{"compound": "α-VIr", "space_group": "Cmmm", "system": "(100) surface, 8.6 Å film", "method": "PET-OMat-S (machine-learned potential)", "E_surf [J/m2]": 2.9}
{"compound": "Sc2CuGa2", "space_group": "C2/m", "system": "(010) surface, 4.1 Å film", "method": "r²SCAN", "E_surf [J/m2]": 1.6}
{"compound": "CuLaMg", "space_group": "P-62m", "system": "(10-10) face, 13.2 Å film", "method": "HSE06", "remark": "doubtful: it includes the strain energy of another functional's geometry", "E_surf [J/m2]": 1.1}
{"compound": "InAl3N2P2", "space_group": "P3m1", "system": "(11-20) surface, 8.8 Å film", "method": "r²SCAN", "E_surf [J/m2]": 0.0}
{"compound": "In3Mg2", "space_group": "R-3m", "system": "(10-11) face, 11.5 Å film", "method": "HSE06", "remark": "doubtful: it includes the strain energy of another functional's geometry", "E_surf [J/m2]": 0.6}
{"compound": "YSeF", "space_group": "P6_3/mmc", "system": "(11-20) face, 3.9 Å film", "method": "rev-vdW-DF2", "remark": "doubtful: it includes the strain energy of another functional's geometry", "E_surf [J/m2]": 0.5}
{"compound": "MoTa5", "space_group": "P-3m1", "system": "(10-10) face, 4.0 Å film", "method": "r²SCAN", "E_surf [J/m2]": 3.0}
{"compound": "Cs2WO2F4", "space_group": "C2/m", "system": "(010) surface, 6.1 Å film", "method": "MACE-MPA-0+D3(BJ) (machine-learned potential)", "E_surf [J/m2]": 0.4}
{"compound": "IrW", "space_group": "P4/mmm", "system": "(110) face, 11.7 Å film", "method": "PBEsol", "E_surf [J/m2]": 3.8}
{"compound": "CuAuZr", "space_group": "I4mm", "system": "(100) face, 8.5 Å film", "method": "r²SCAN+SOC", "remark": "doubtful: it includes the strain energy of another functional's geometry", "E_surf [J/m2]": 1.9}
{"compound": "ZrHfAs2S2", "space_group": "Imm2", "system": "(100) face, 5.3 Å film", "method": "r²SCAN", "E_surf [J/m2]": 1.2}
{"compound": "Pt8Hf", "space_group": "I4/mmm", "system": "(100) face, 16.8 Å film", "method": "PBEsol", "E_surf [J/m2]": 2.5}